{"compound": "titanium trialuminide", "space_group": "No. 139", "system": "ruthenium substitutional on aluminum, Al 2b site, D0_22 structure", "method": "r2SCAN", "remark": "not checked against measurements", "formation energy relative to that of Ru's most stable site (extreme Al-rich limit, where a native defect costs no energy) [eV]": 3.25, "formation energy relative to that of Ru's most stable site (extreme Ti-rich limit, where a native defect costs no energy) [eV]": 0.66, "formation energy relative to that of Ru's most stable site (chemical potentials midway between their two extremes) [eV]": 1.93}
{"compound": "amorphous SiO2 with 4.1 OH per nm²", "system": "reaction O-H* + Mo(C6H6)2 → O-Mo(C6H6)(C6H6·H)* at a full inhibitor layer of (dimethylamino)trimethylsilane (bound by SiMe3(NMe2) + H* → SiC3H9* + C2H7N; 2.8 per nm²), less one molecule per cell,, 1.45 nm² cell, gas at 10 Pa", "method": "transition-state theory on optB88-vdW//r²SCAN+rVV10", "remark": "not checked against measurements; a structure isn't fully relaxed; one patch of a glass that a learned potential made; the slab has a lower form; with estimated vibrations", "log10 of the forward rate per site in s⁻¹, ignoring the reverse reaction (250 °C)": -11.4}
{"compound": "antipolar orthorhombic (Pbca) ZrO2 with Ti on 6.25% of the cation sites", "system": "clamped to the polar phase's (001) plane at -1% biaxial strain, in its own lowest orientation, one quasi-random Zr30Ti2O64 cell", "method": "LDA", "remark": "not checked against measurements", "energy relative to the polar Pca21 film [meV per formula unit]": -16.1}
{"compound": "alpha-aluminum(III) oxide", "space_group": "No. 167", "system": "oxygen interstitial next to an oxygen interstitial, charge -1, spin 1/2, about C1 symmetry, nucleus: O with 1 O at 1.40 Å and 3 Al at 1.81 to 2.24 Å, part of the defect, 2.28 Å from the atom with the most spin", "method": "PBEsol on HSE06 geometries", "remark": "this charge is never the stable one", "isotropic ¹⁷O hyperfine coupling a [MHz]": 10.0, "axial ¹⁷O hyperfine coupling b (A∥ = a + 2b) [MHz]": -0.96, "quadrupole coupling eQVzz/h of ¹⁷O [MHz]": -16.9, "net spin on the atom (in its Voronoi cell) [electrons]": 0.003}
{"compound": "the gas-phase reaction BMe2(NMe2) → BMe(NMe2) + Me", "method": "a collision-limit estimate on ωB97M(2)//PBE0-D3(BJ)", "remark": "not checked against measurements", "log10 of an upper bound on the high-pressure rate constant in s⁻¹ (200 °C)": -28.7, "log10 of an upper bound on the high-pressure rate constant in s⁻¹ (300 °C)": -20.4, "log10 of an upper bound on the high-pressure rate constant in s⁻¹ (400 °C)": -14.6}
{"compound": "non-polar orthorhombic (Pbcn) HfO2 with Si on 3.12% of the cation sites and uncompensated vacancies on 1.56% of the O sites", "system": "stress-free, one quasi-random Hf31SiO63 cell", "method": "HSE06 on r²SCAN+rVV10 geometries", "remark": "not checked against measurements", "highest filled level relative to the polar Pca21 phase's (aligned at the anions) [eV]": -1.12, "lowest empty level relative to the polar Pca21 phase's (aligned at the anions) [eV]": -0.24}
{"compound": "the reaction Al(dmap)I* → Al(dmap)* + I* on Al-terminated θ-CuAl2(001)", "system": "dmap: 1-dimethylamino-2-propoxide", "method": "optB88-vdW//rev-vdW-DF2", "remark": "the same calculation in rev-vdW-DF2 missed its lab check; the top lies below the separated reactants or products", "activation barrier from the adsorbed reactant [eV]": 0.33}
{"compound": "amorphous In-Zn oxide (In:Zn = 1:5)", "system": "Zn atom (bonded to 4 O at 1.93 to 2.05 Å) (the 3rd highest in coupling of 3 such), defect-free, quenched sample 2", "method": "HSE06 on r²SCAN geometries", "remark": "such values missed their lab check; a learned potential made the glass", "quadrupole coupling C_Q of ⁶⁷Zn [MHz]": -18.1}
{"compound": "dissociation of adsorbed CH2 into adsorbed CH and adsorbed H on the Si-terminated (021) surface of C49-TiSi2 (indexed with a < c < b)", "method": "optB88-vdW//rev-vdW-DF2", "remark": "not checked against measurements", "reaction energy (each species adsorbed separately) [eV]": -0.29}
{"compound": "vanadium metal", "space_group": "No. 229", "system": "neutral single vacancy", "method": "r2SCAN", "remark": "not checked against measurements; run without spin, though r2SCAN would give the crystal moments", "formation energy [eV]": 2.60, "experiment": "V (bcc, Im-3m): vacancy formation energy 2.1 eV"}
{"compound": "clean Mo(110)", "system": "surface Mo atom (bonded to 10 Mo, and to F of the adsorbate; 0.1 Å above the adsorbate-free surface's top heavy atom; one of 5 alike) beside intact adsorbed WF6, coverage = 0.89/nm2", "method": "PBEsol ΔSCF on r²SCAN+rVV10 geometries", "remark": "its lab check passed, but had no case like this; partly dissociated, with a bond stretched by over 18%; at best metastable, as a reacted form is lower", "core-level Mo 3d5/2 binding energy (from the Fermi level, calibrated to one measured line) [eV]": 227.89, "core-level Mo 3d5/2 binding-energy shift (relative to the substrate's own line) [eV]": 0.00}
{"compound": "gas-phase DEA channel IrBr(CO)2 + e⁻ → IrBr(CO)⁻ + CO", "method": "ωB97M-V//ωB97X-D3(BJ)", "remark": "not checked against measurements", "thermochemical threshold energy at 0 K [eV]": -0.95}
{"compound": "hafnium zirconate", "space_group": "No. 2", "system": "sodium substitutional on hafnium, alloy with an ordered atomic arrangement", "method": "r2SCAN", "remark": "this charge state isn't settled", "distance from the Na atom to its nearest neighbour, O (charge -3) [Å]": 2.19, "displacement of the Na atom from the lattice site (charge -3) [Å]": 0.07}
{"compound": "the Σ17 (410)[001] symmetric tilt grain boundary in rock-salt TaC", "method": "r2SCAN", "radius of the largest interstitial hole, to the nearest nucleus [Å]": 2.94}
{"compound": "α-gallium sesquioxide", "system": "arsenic substitutional on oxygen, -1 charge state, 1 × 10²⁰ defects per cm³, excluding scattering by free carriers, isotropic average", "method": "HSE06 (partly with r²SCAN force constants) + T-matrix and Boltzmann transport", "remark": "the same calculation in r2SCAN missed its lab check on dopants that give free carriers; the defect's scattering is probably a little low", "lattice thermal conductivity at 300 K (with only the defect's force-constant change) [W/(m K)]": 10.3}
{"compound": "SiH2Cl2 adsorbed on hydroxylated wurtzite ZnO(0001) with 5.6 bridging OH per nm²", "system": "coverage 0.92 per nm², reacted: split into SiH2Cl (on O) and Cl (on Zn), 1 Si-Cl bond opened", "method": "rev-vdW-DF2//r²SCAN+rVV10", "remark": "not checked against measurements; the slab has an unscreened polarization field; other products may be lower", "reactive adsorption energy from the gas (negative if exothermic) [eV]": -2.92}